Calculated properties

We ran DFT-PBEsol on CaGa4 [I4/mmm] and found that its volume is 20 Å³/atom.
When MgAgBi [P4/nmm] is calculated with DFT-r2SCAN, the density of states within about 0.4 eV of the Fermi level is 0.178 states/eV per atom.